According to optB88-vdW, a sheet of PtSSe (space group P-3m1) (4 layers) has an energy of cleavage of 0.57 J/m^2.
At the rVV10 level, a freestanding sheet of monoclinic HfSbTe₄ (space group C2/m, #12) (2-layer-thick film) shows an energy of cleavage of 0.45 J/m^2.